Calculated properties

DFT (r2SCAN) predicts that CuIn3P2Te2 in #115 has a computed band gap of 0.27 eV.